Calculated properties

Calculations on tetragonal Ba$_2$Pb$_6$Se$_5$S$_3$ (I4/mmm) with SevenNet-0 (machine-learned potential) (remark: doubtful: the cell and its end members may not have kept one structure) yield an excess enthalpy over a mechanical mixture of P4/mmm BaPb$_3$S$_4$ and P4/mmm BaPb$_3$Se$_4$ of 10.13 meV atom⁻¹.

With vdW-DF2, we obtain for tetragonal BaPb$_3$SeS$_3$ (I4/mmm) (remark: doubtful: it includes the strain energy of another functional's geometry) an excess enthalpy over a mechanical mixture of P4/mmm BaPb$_3$S$_4$ and P4/mmm BaPb$_3$Se$_4$ of 2.321 meV atom⁻¹.

Calculations on tetragonal BaPb$_3$Se$_3$S (I4/mmm) with vdW-DF2 (remark: doubtful: it includes the strain energy of another functional's geometry) yield an excess enthalpy over a mechanical mixture of P4/mmm BaPb$_3$S$_4$ and P4/mmm BaPb$_3$Se$_4$ of 12.79 meV atom⁻¹.